Computed values

Formula, System, Functional, Remark, Result
V_Si near the interface of HfO2/SiO2 on Si(001), "site coordinated to 4 Si in the Si layer, 4.4 Å below its upper (001) interface with SiO2 (interface 1)", HSE06, one site in one model; a nearby site is lower; a lower state of another sort isn't counted; a broken-symmetry spin state; this method missed its lab check, vertical level above valence band of Si (charge 0 to -1) 0.91 eV; relaxation energy after the vertical transition (charge 0 to -1) 0.31 eV; vertical level above valence band of Si (charge -1 to 0) 0.33 eV; relaxation energy after the vertical transition (charge -1 to 0) 0.27 eV; mass-weighted displacement ΔQ between the charge states (0/-1) 2.7 amu^½ Å
nitrogen vacancy near the Si2N2O/Si(001) interface, "0.2 Å into the Si from interface 1, at a site bonded to 3 Si", HSE06, one site in one model; this method missed its lab check; includes rebonding, vertical level above valence band of Si (charge 0 to -1) 1.24 eV; relaxation energy after the vertical transition (charge 0 to -1) 0.48 eV; vertical level above valence band of Si (charge -1 to 0) 0.28 eV; relaxation energy after the vertical transition (charge -1 to 0) 0.48 eV; mass-weighted displacement ΔQ between the charge states (0/-1) 3.5 amu^½ Å
nitrogen vacancy near the Si4O5N2/Si(001) interface, "3.0 Å from interface 2 in a-Si4O5N2, coordinated by 3 Si", HSE06, one site in one model; the defect moves or rebonds away from this site; its rebonding leaves an atom further out short of a bond; this method missed its lab check, vertical level above valence band of Si (charge 0 to -1) 1.00 eV; relaxation energy after the vertical transition (charge 0 to -1) 0.40 eV; mass-weighted displacement ΔQ between the charge states (0/-1) 2.5 amu^½ Å
near-interfacial V_Si center in an Al2O3-on-Si(001) stack, "site coordinated to 4 Si in the Si layer, 4.6 Å below its upper (001) interface with Al2O3 (interface 1)", HSE06, one site in one model; one charge is only metastable; a nearby site is lower; a lower state of another sort isn't counted; not converged with the cell's size; this method missed its lab check, vertical level above valence band of Si (charge +2 to +1) -0.02 eV; relaxation energy after the vertical transition (charge +2 to +1) 0.20 eV; mass-weighted displacement ΔQ between the charge states (+2/+1) 2.2 amu^½ Å